Simulation summary

thermal ALD of Ir on Ir(111) from IrCp(CO)2, then O2, then H2, doses: 10 Pa for 2 s then 100 Pa for 10 s then 100 Pa for 10 s, with 5 s purges; a mean-field microkinetic model on optB88-vdW//rev-vdW-DF2 (worse than guessing on published processes) (remark: this model missed its lab check; the precursor already loosens a ligand as it lands; the model has no sink for the precursor's carbon, so any that stays limits growth; self-limited growth; the outcome rests on a by-product's vapour pressure, which is very unsure); net Ir GPC at 400 °C 2.2 atoms/nm²